compound	symmetry	case	method	remark	result
NbMoSe2Te2	P3m1	Fe substituting for Mo, 1 in 4	DFT (PBE)	-	density of states within about 0.4 eV of the Fermi level 0.624 states/eV per atom; net spin moment of the cell 0.000 μB; largest spin moment on one atom 0.000 μB
YCu2	No. 74	neutral Y vacancy defect, 24 atoms/cell	r2SCAN meta-GGA	doubtful: the average over energy may be far from the value at the Fermi level itself, and can even change the other way	density of states within about 0.4 eV of the Fermi level 0.581 states/eV per atom
Li11Mg	No. 187	neutral B in an interstitial position, 48 atoms/cell	DFT (PBEsol)	-	density of states within about 0.4 eV of the Fermi level 0.442 states/eV per atom
infinite-layer SrFeO2	-	P atom occupying an O lattice site, x_P = 6.25%	DFT-LDA	-	density of states within about 0.4 eV of the Fermi level 0.559 states/eV per atom; spin polarisation near the Fermi level -48.91 %; net spin moment of the cell 24.94 μB; largest spin moment on one atom 2.892 μB
MnVCS	P3m1	N substituting for C (next to 6 V), 12.5% N	DFT (PBEsol)	-	density of states within about 0.4 eV of the Fermi level 0.721 states/eV per atom; spin polarisation near the Fermi level 7.07 %; net spin moment of the cell 13.84 μB; largest spin moment on one atom 1.945 μB
MnNi3Al4	No. 123	Ge atom occupying an Al lattice site (8-fold site), x_Ge = 12.5%	DFT (PBEsol)	-	density of states within about 0.4 eV of the Fermi level 0.455 states/eV per atom; spin polarisation near the Fermi level -13.52 %; net spin moment of the cell 4.054 μB; largest spin moment on one atom 2.069 μB
WTiMo2Te8	Pmm2	-	r²SCAN+rVV10	-	density of states within about 0.4 eV of the Fermi level 0.385 states/eV per atom
TiTaSi2	No. 71	Sb atom occupying a Si lattice site, sublattice concentration 1/16	LAK	-	density of states within about 0.4 eV of the Fermi level 0.433 states/eV per atom
Co2PdNiGe4	Pm	Cu substituting for Co (6-fold site), 25% Cu	DFT (PBEsol)	-	density of states within about 0.4 eV of the Fermi level 0.359 states/eV per atom
Hf2TiN3	No. 139	neutral Hf vacancy defect, 30 atoms/cell	PW91	-	density of states within about 0.4 eV of the Fermi level 0.286 states/eV per atom
Al2SbBi	No. 99	-	PBE+D3	-	density of states within about 0.4 eV of the Fermi level 0.228 states/eV per atom
NbSi5C6	No. 156	B atom occupying a C lattice site (site 3 of 6), x_B = 16.7%	DFT (PBE)	-	density of states within about 0.4 eV of the Fermi level 0.076 states/eV per atom